Computed values

At the DFT-LDA level, Pd3AgAuIn (P3m1) shows a mean density of states in a window of roughly ±0.2 eV centred on EF of 0.349 states/eV per atom.